Computed values

We ran HSE06 on r2SCAN geometries on an In atom (bonded to 5 O at 2.07 to 2.19 Å) in low-density a-InGaZnO4 model with ρ = 4.75 g·cm⁻³ (non-defective cell, melt-quench realization 3) (remark: such values missed their lab check, which had only other elements; a learned potential made the glass) and found that its nuclear quadrupole interaction constant C_Q(¹¹⁵In) is 241 MHz.